Task: estimate the r2SCAN+U result for Ca4Mg3FeSi8O24 [P1].
Answer: K/G 1.70, longitudinal sound velocity 7.82 km s⁻¹, shear-wave speed cs 4.49 km s⁻¹, average sound velocity 4.99 km s⁻¹, Debye temperature 666 K and amorphous limit of the lattice thermal conductivity 1.9 W/(m·K)

Task: estimate the DFT-r2SCAN result for Ga3 Mn1 Rh2 Ti3 [P-62m, no. 189] (remark: metallic, and in good metals electrons carry most of the heat).
Answer: K/G 2.38, longitudinal sound velocity 5.84 km s⁻¹, shear-wave speed cs 3.03 km s⁻¹, average sound velocity 3.39 km s⁻¹, Debye temperature 415 K and amorphous limit of the lattice thermal conductivity 1.1 W/(m·K)

Task: estimate the DFT-r2SCAN result for Er1 In1 Pt1 [P-62m, no. 189] (remark: metallic, and in good metals electrons carry most of the heat).
Answer: K/G 3.16, longitudinal sound velocity 3.61 km s⁻¹, shear-wave speed cs 1.70 km s⁻¹, average sound velocity 1.92 km s⁻¹, Debye temperature 207 K and amorphous limit of the lattice thermal conductivity 0.51 W/(m·K)

Task: estimate the DFT-r2SCAN result for B4 O7 Zn1 [Cmcm, no. 63].
Answer: K/G 1.73, longitudinal sound velocity 10.2 km s⁻¹, shear-wave speed cs 5.83 km s⁻¹, average sound velocity 6.47 km s⁻¹, Debye temperature 983 K and amorphous limit of the lattice thermal conductivity 3.2 W/(m·K)